PBEsol ΔSCF on r2SCAN+rVV10 geometries run on hydroxylated α-cristobalite SiO2(101) (single silanols, 4.9 OH/nm²), Hf atom (in C7H12HfNO2; bonded to 2 O, N and 5 C, and to O of the surface) of the adsorbed product of the step O-Hf(C5H5)(NMe2)2* + H2O2 → O-Hf(C5H5)(NMe2)(OOH)* + HNMe2 (earlier: HfCp(NMe2)3 binds at O-H and loses NMe2 as HNMe2), coverage 0.61 per nm² (remark: its lab check passed, but had no case like this; its calibration, in a metal, may not carry over; the product may have lower forms; less sure for a transition metal in a compound) finished: Hf 4f7/2 core ionization energy (relative to the vacuum level of the surface with no adsorbate, calibrated using one experimental peak) = 21.10 eV
LC-ωPBE-D3(BJ)/SMD//B3LYP-D4 run on aqueous-phase hydrolysis of the Ge-Si linkage by water in the Ge(SiH3)2F-SiH3 cluster representing SiGe, 3 further explicit waters, in pure water, associative path (remark: this method missed its lab check) finished: ΔG(separated reactants → reactant complex) at 25 °C = 13.6 kJ mol⁻¹, Gibbs free energy of TS2 (Ge–Si bond cleavage with 2 H transfers) relative to the separated reactants at 25 °C = 173.2 kJ mol⁻¹, Gibbs free energy change from the separated reactants to the product complex at 25 °C = 6.1 kJ mol⁻¹
rev-vdW-DF2 run on gaseous Ga2(C6H14NO)2(tBu)4 (C6H14NO has SMILES CC(C)(C)NCC[O-]), from the crystal with space group P21/c, 2 formula units per primitive cell finished: μ = 1.62 D, average Ga-O bond distance = 1.996 Å, average Ga-C bond distance = 2.029 Å
r²SCAN run on zincblende BP, substitutional Mg on the B site, charge -1 finished: direction-independent on-site spring constant k of magnesium = 15.9 eV/Å²
PBEsol on HSE06 geometries run on HfO2/SiO2 on Si(001) (model 2), model's 13 Si atoms bonded to four O in the amorphous SiO2 on the channel's lower face in a stack (remark: atoms' shifts narrowly missed their lab check; one small model of the interface; the frozen core made Si's shifts 12% too large in test molecules; includes this model's interface dipole) finished: mean Si 2p chemical shift (initial state) from the average binding energy in the bulk-like Si region = 1.16 eV, min. initial-state Si 2p CLS (vs. Si interior average) = 0.69 eV, highest Si 2p binding energy shift in the initial-state approximation, referenced to the average inside the silicon = 1.62 eV
r2SCAN ΔSCF run on amorphous In-Ga-Zn-O (In:Ga:Zn = 1:3:6), random atom, defect-free (remark: not checked against measurements; a learned potential made the glass) finished: maximum ΔE_B(In 3d) over 8 sites, referenced to the mean for In in the defect-free film = 0.42 eV, site-to-site variation (1σ) in the In 3d core-level shift across 8 sites = 0.21 eV, mean In 3d core-level binding-energy shift over the 3 sites bonded to 5 O (relative to the In mean in the defect-free film) = 0.11 eV, mean In 3d core-level binding-energy shift over the 5 sites bonded to 6 O (relative to the In mean in the defect-free film) = 0.08 eV, average O 1s binding energy shift of 32 sites with respect to the O average in the defect-free film = -0.01 eV, O 1s core-level shift (CLS) from the mean O 1s BE of the defect-free film, minimum across 32 sites = -0.91 eV
rev-vdW-DF2 run on one Cl atom in Mo(111) (substitutional site, top surface layer), Cl relaxes off the site (remark: this method missed its lab check on pure metals; run without spin, though it may be magnetic; metastable, as the impurity lies lower away from the site) finished: substitutional formation energy E_f (μ_Cl from gaseous HCl minus 1/2 H2, μ_Mo from bulk solid Mo) = -1.27 eV, energy change on moving the impurity to this site from an equivalent site 5.2 Å below the surface = -5.13 eV
rev-vdW-DF2 run on SiFCH3(a) → SiCH3(a) + F(a) on CoSi(100)-Co/Si finished: breaking Si-F bond distance at the TS = 2.09 Å, TS imaginary mode frequency with a frozen slab (absolute value) = 90 cm-1, net QTAIM charge on the adsorbate in the transition state = -0.17 e, ZPE correction to the forward barrier = -0.01 eV
r²SCAN run on RuAl (Pm-3m), in tension along [100], other stresses relaxed finished: shortest Ru–Ru bond length at peak stress among bonds present in the unstrained crystal = 2.85 Å, max. Ru-Ru interatomic distance at max. stress (zero-strain neighbor list) = 3.47 Å, shortest Al–Al bond length at peak stress among bonds present in the unstrained crystal = 2.85 Å, max. Al-Al interatomic distance at max. stress (zero-strain neighbor list) = 3.47 Å, shortest Ru–Al bond length at peak stress among bonds present in the unstrained crystal = 2.66 Å, max. Ru-Al interatomic distance at max. stress (zero-strain neighbor list) = 2.66 Å
RPBE//rev-vdW-DF2 run on reaction of adsorbed cyclo[C(CHC)CHCHCHCHCH] with adsorbed O to adsorbed cyclo[C(CC)CHCHCHCHCH] and OH on Ru(10-15) finished: activation energy relative to the separately adsorbed reactants = 1.76 eV
ωB97M-V//ωB97X-D3(BJ) run on gas-phase dissociation RuMeF⁻ → RuF + CH3⁻ (remark: not checked against measurements; a structure keeps a stray imaginary mode) finished: energy change on dissociation at 0 K = 4.14 eV
optB88-vdW//rev-vdW-DF2 run on CH3C(C)O(ads) → CH3CO(ads) + C(ads) on Rh(111) (remark: not checked against measurements) finished: ΔE of reaction with adsorbates at infinite separation = -0.11 eV
RPBE run on single Rh vacancy at the mixed Rh/Si-terminated RhSi(010) surface (MnP type), ideal cut (remark: the same calculation in r2SCAN missed its lab check on pure metals' adatoms) finished: E_m (∥ [100]) = 0.85 eV, total activation energy of diffusion (E_form + E_mig) in the [100] direction, stoichiometric crystal at 300 °C = 1.58 eV
r2SCAN-D4//PBE0-D3(BJ) run on gas-phase reaction Sn(NiPr2)4 → Sn(NiPr2)3 + NiPr2 (remark: not checked against measurements) finished: bond-breaking enthalpy at 298 K = 150.4 kJ mol⁻¹
HSE06 + one-dimensional multiphonon theory run on monoclinic HfO2 (P21/c), substitutional Na on the Hf site, net spin 0 μB at charge -1 and 1 μB at charge -2 (remark: one charge is never the lowest (negative U); the carrier changes its orbital on the way; one vibration describes it poorly; from an extrapolated curve; such values missed their lab check badly, and real capture can be far faster) finished: direct NMP electron capture cross section, 300 K, charge state -1 = 3.2e-17 cm², direct NMP electron capture cross section, 150 K, charge state -1 = 5.9e-18 cm², direct NMP electron capture cross section, 450 K, charge state -1 = 7.8e-17 cm², nonradiative electron capture coefficient at 300 K, direct multiphonon emission, for a center initially in charge state -1 = 3e-10 cm³/s, activation energy of the electron capture cross-section near 300 K, charge state -1 = 0.06 eV
DFT-LDA run on HfO2, tetragonal, S.G. P42/nmc, cation sites 6.25% Al and 6.25% Ta, clamped to the polar phase's (001) plane at 0% biaxial strain, in its own lowest orientation, one quasi-random Hf28Al2Ta2O64 cell (remark: the same calculation in r2SCAN+rVV10 missed its lab check; the tetragonal cell is distorted, and is tetragonal only on average) finished: mean static dielectric constant at fixed strain = 26.7, static κ normal to the film at fixed strain, in-plane fourfold axis = 34.6, ε_min^S (static, smallest principal value) = 17.0, ε_2^S (static, ε_1^S ≤ ε_2^S ≤ ε_3^S, principal values) = 28.3, largest eigenvalue of the static dielectric tensor at fixed strain = 34.6